Computed values

[r2SCAN] Mg2Zr4In9Pb (Cm), closely spaced impurity pair: N(E) within ~0.4 eV of EF = 0.456 states/eV per atom, defect pairing energy (negative when pairing is favourable) = -0.049 eV
[LDA] RhAu2Bi4 (C2/m), neutral Bi-site vacancy (V_Bi) (site 1 of 3), supercell of 28 atoms: N(E) within ~0.4 eV of EF = 0.533 states/eV per atom
[r2SCAN] Fe6AlGa (Amm2): N(E) within ~0.4 eV of EF = 0.552 states/eV per atom, degree of spin polarisation around EF = -42.32 %, largest local magnetic moment (spin contribution) = 2.474 Bohr magnetons
[PBEsol] W2Mo3AlN6 (P3m1): N(E) within ~0.4 eV of EF = 0.573 states/eV per atom
[LDA] BaPb3 (R-3m): N(E) within ~0.4 eV of EF = 0.513 states/eV per atom
[TPSS] NbMnNiGa (F-43m): N(E) within ~0.4 eV of EF = 0.840 states/eV per atom
[PBEsol] AgInSeTe (R3m), S substituting for Te, 1 in 7: N(E) within ~0.4 eV of EF = 0.268 states/eV per atom
[r2SCAN] Ca3AuAl3Ge2 (P31m), Zn substituting for Al, 1 in 9: N(E) within ~0.4 eV of EF = 0.158 states/eV per atom
[PBEsol] CaPuO4 (R-3m), neutral O-site vacancy (V_O) (10-fold site), supercell of 24 atoms (remark: doubtful): N(E) within ~0.4 eV of EF = 0.613 states/eV per atom, degree of spin polarisation around EF = 100 %
[PBEsol] Heusler MnCo2Si, Au at the Si position (Au_Si), x_Au = 25%: N(E) within ~0.4 eV of EF = 0.644 states/eV per atom, degree of spin polarisation around EF = 29.09 %, net spin magnetisation per cell = 17.73 Bohr magnetons, largest local magnetic moment (spin contribution) = 3.012 Bohr magnetons
[PBEsol] La2CoAl8 (Cmmm), Ga at the Al position (Ga_Al) (site 3 of 3), 1 out of 24: N(E) within ~0.4 eV of EF = 0.364 states/eV per atom
[HSE12] SrAu6Ga4 (P-6m2), Cd at the Ga position (Cd_Ga) (9-fold site), 1 out of 12: N(E) within ~0.4 eV of EF = 0.277 states/eV per atom
[r2SCAN] La2Au4CuGa3 (P-4m2), Pd at the Au position (Pd_Au) (site 3 of 3), x_Pd = 12.5%: N(E) within ~0.4 eV of EF = 0.560 states/eV per atom
[r²SCAN+D3(BJ)] Sr6NbO8 (I4/mmm), Cl substituting for O (6-fold site), 1 in 16: N(E) within ~0.4 eV of EF = 0.438 states/eV per atom
[AM05] Fe3AlSi2 (P4/mmm): N(E) within ~0.4 eV of EF = 0.631 states/eV per atom
[PBEsol] Ba3Ru2BiO9 (P-3m1): N(E) within ~0.4 eV of EF = 0.565 states/eV per atom
[r2SCAN] Mn2CoGe (F-43m), Bi at the Co position (Bi_Co), 1 out of 8 (remark: doubtful: the run may have ended in a false, metastable or unconverged electronic or spin state): N(E) within ~0.4 eV of EF = 0.548 states/eV per atom, degree of spin polarisation around EF = -20.38 %, net spin magnetisation per cell = 60.52 Bohr magnetons, largest local magnetic moment (spin contribution) = 3.926 Bohr magnetons
[WC] ScZrF6 (Fm-3m), Nb at the Zr position (Nb_Zr), 1 out of 4: N(E) within ~0.4 eV of EF = 0.600 states/eV per atom
[MS-B86bl] In6GaBi (P4/mmm), Pb substituting for In (next to 4 Ga and 8 In), 1 in 24: N(E) within ~0.4 eV of EF = 0.472 states/eV per atom
[PBEsol] Ni3Bi2Se2 (C2/m), Pd substituting for Ni (site 1 of 3), 1 in 12: N(E) within ~0.4 eV of EF = 0.388 states/eV per atom
[PBEsol] ordered Hf0.375Zr0.5Ti0.125N (P3m1), C at the N position (C_N) (site 2 of 8), x_C = 12.5%: N(E) within ~0.4 eV of EF = 0.260 states/eV per atom
[SG4] La2NiAg (P21/m), neutral La self-interstitial (La_i), supercell of 32 atoms: N(E) within ~0.4 eV of EF = 0.918 states/eV per atom
[r²SCAN+D3(BJ)] Ta2NbMoSe8 (P-6m2), Sb substituting for Nb, 1 in 4 (remark: doubtful: the cells may differ in a second way, such as a distortion that only some of them made, so their differences needn't come from the stated change): N(E) within ~0.4 eV of EF = 0.433 states/eV per atom
[rev-vdW-DF2] LiSnS2 (R-3m): N(E) within ~0.4 eV of EF = 0.356 states/eV per atom